{"compound": "a-InGaZnO4 at a low density of 4.75 g/cm³", "system": "O atom (of a hydroxyl; neighbours Zn at 1.91 Å (which has 3 O), Ga at 1.95 Å (4 O); H at 0.972 Å; 0.97 Å from the defect) at interstitial H (charge +1; as a hydroxyl; nearest metals Zn at 2.4 Å, Ga at 2.5 Å, Zn at 2.7 Å, Zn at 3.3 Å and Zn at 3.3 Å), 1 eV broadening, energy scale calibrated to ZnO's measured peak", "method": "r2SCAN with half a core hole", "remark": "not checked against measurements; a learned potential made the glass; includes a lasting rearrangement of the glass", "oxygen K-edge photoabsorption cross section at peak 1 of 2 [Mb]": 1.37, "σ_peak (O K-edge, 2nd of 2 peaks) [Mb]": 0.56}
{"compound": "amorphous indium zinc oxide with an atomic In:Zn ratio of 1:2", "system": "O atom (neighbours Zn at 1.99 Å (which has 4 O), In at 2.09 Å (5 O), In at 2.18 Å (6 O)), defect-free, quenched sample 1, 1 eV broadening, energy scale calibrated to ZnO's measured peak", "method": "r2SCAN with half a core hole", "remark": "not checked against measurements; a learned potential made the glass", "oxygen K-edge photoabsorption cross section at peak 1 of 3 [Mb]": 0.95, "σ_peak (O K-edge, 2nd of 3 peaks) [Mb]": 1.03, "O K-edge XANES intensity at the top of peak 3 of 3 (as a cross section) [Mb]": 0.42}